DFT results

Formula, System, Theory, Remark, Substitution energy [eV]
NaCl-type GaTe, "I substitutional on Te (I(Te)), sublattice concentration 1/16", DFT-LDA, doubtful: it includes the strain energy of another functional's geometry, -0.54